Al on Pd's site in Pd2Al3 (space group P-3m1) was studied in RPBE + dilute-defect thermodynamics (remark: not checked against measurements), where its effective energy of formation of the defect at low temperature, stoichiometric crystal equals 0.55 eV.
An O atom (neighbours Zn at 2.05 Å (which has 5 O), Zn at 2.05 Å (4 O), In at 2.15 Å (5 O), In at 2.22 Å (4 O); 2.39 Å from the defect) at an O vacancy (charge +1; the missing O was bonded to 2 In and 2 Zn; nearest metals In at 1.7 Å, Zn at 2.0 Å, Zn at 2.3 Å, Ga at 3.0 Å and In at 3.1 Å) in amorphous In-Ga-Zn oxide (In:Ga:Zn = 1:1:4) was studied in LAK on r2SCAN geometries (remark: a learned potential made the glass; this form is never the stable one in HSE06), where its s-projected atomic spin population (PAW sphere) equals 0.005 electrons and its atomic p spin population (PAW sphere) equals 0.059 electrons.